DFT results

[ωB97X-D3(BJ)] product complex of the gas-phase ligand exchange Pt(MeCp)(CH3)3 + Al(C2H5)3 → Pt(C2H5)(MeCp)(CH3)2 + Al(C2H5)2(CH3), calculated as a singlet: Pt-C bond length (bond that breaks during the reaction) = 4.20 Å, Pt-C MBO (bond broken on reaction) = 0.00, Al-C bond length (bond that breaks during the reaction) = 3.25 Å, Al-C MBO (bond broken on reaction) = 0.02, Pt–C separation for the bond created by the reaction = 2.07 Å, MBO of the Pt–C bond that forms in the reaction = 0.97
[ωB97X-D3(BJ)] transition state of the gas-phase ligand exchange PtH(MeCp)(CH3)2 + AlH3 → PtH2(MeCp)(CH3) + AlH2(CH3), step 2 of 2 on the singlet surface: Pt-C bond length (bond that breaks during the reaction) = 2.65 Å, Pt-C MBO (bond broken on reaction) = 0.18, Al-H bond length (bond that breaks during the reaction) = 1.87 Å, Al-H MBO (bond broken on reaction) = 0.30, Pt–H separation for the bond created by the reaction = 1.62 Å, MBO of the Pt–H bond that forms in the reaction = 0.56